DFT results

## Si2N2O (disilicon dinitride oxide) [Cmc2_1, No. 36], vacancy on the oxygen sublattice (V_{O}), charge +2, atom: N with 3 Si at 1.64 to 1.77 Å, 2.7 Å from the defect
PBEsol ΔSCF on r2SCAN geometries results
remark: such values missed their lab check
core-level N 1s binding-energy shift (relative to the perfect crystal): 1.95 eV

## gas-phase addition of BCl3 to WOCl4 to form W(BCl2O)Cl5
r2SCAN-D4//ωB97X-D3(BJ) results
remark: not checked against measurements
transition-state enthalpy at 298 K (relative to the separated reactants, singlet path, step 1 of 2): 45.7 kJ/mol